DFT results

r²SCAN gives the (101) facet of monoclinic ordered Ba₀.₂Sr₀.₈O (space group C2/m, monoclinic) (terminated by BaSr₄O₅ over BaSr₄O₅) a computed Eg,surf of 2.91 eV.
r²SCAN gives the (001) facet of verbeekite (palladium diselenide) (terminated by Se over Pd) a computed Eg,surf of 0.00 eV.
r²SCAN gives the (101) surface of stannite Cu2ZnGeS4 (space group I-42m) (ending in half a plane of Zn over S) a computed Eg,surf of 0.78 eV.
r²SCAN gives the (112) facet of tetragonal potassium tetrafluoroargentate(III) (space group I4/mcm, tetragonal) (terminated by F over 2 F) a computed Eg,surf of 1.87 eV.